First-principles data

r2SCAN+rVV10 run on amorphous Ta2O5 surface bearing 4.7 OH per square nanometer, etch step *Ta + *OH + HF(g) → *Ta-F + H2O(g) (HF turning OH into H2O), Ta site with six starting O neighbours at 1.90, 1.90, 1.90, 2.04, 2.09, 2.10 Å, cell area 1.27 nm² (remark: one patch of a glass that a learned potential made; the saddle covers only a later part of the step; the surface is metastable, as it has a lower form) finished: Ta-F distance at the transition state (a bond that the reaction forms) = 2.62 Å, O-H distance at the transition state (a bond that the reaction forms) = 1.20 Å, F-H distance at the transition state (a bond that the reaction breaks) = 1.12 Å, O-Ta distance at the transition state (a bond that the reaction breaks) = 2.08 Å